PET-OMat-S (machine-learned potential) run on monoclinic C₅Hf₃W₃ (Cm, No. 8) finished: formation enthalpy = -0.5 eV per atom
optB88-vdW run on monoclinic BaCClNS (P2₁/m, No. 11) finished: formation enthalpy = -1.3 eV per atom
MS2 run on monoclinic Cs₂Se₄Te (C2/m, No. 12) (remark: doubtful: it includes the strain energy of another functional's geometry) finished: formation enthalpy = -0.7 eV per atom
PBEsol run on rhombohedral GaInO₃ (R3̄, No. 148) finished: formation enthalpy = -1.8 eV per atom